First-principles data

## 4H-silicon carbide, F–Ti defect pair (F(C)–Ti(Si)), 4H polytype, charge 0, spin 1/2, on the hexagonal site of Si and the quasi-cubic site of C, about Cs symmetry, nucleus: Si with 3 C at 1.86 to 1.93 Å, 2.88 Å from the atom with the most spin, mean of 2 alike
r2SCAN on HSE06 geometries results
remark: the isotropic part lacks core polarization
²⁹Si Fermi contact term: -94.1 MHz
anisotropic ²⁹Si hyperfine constant b (A∥ = a + 2b): -14.0 MHz

## diamond cubic silicon (Fd-3m, No. 227), Zn–Na defect pair (Zn(Si)–Na(i)), charge 0, spin 1/2, about Cs symmetry, nucleus: Si with 4 Si at 2.33 to 2.35 Å, 3.86 Å from the atom with the most spin
PBEsol on HSE06 geometries results
remark: probably depends on the cell's size; the isotropic part lacks core polarization
²⁹Si Fermi contact term: -4.94 MHz
anisotropic ²⁹Si hyperfine constant b (A∥ = a + 2b): -3.28 MHz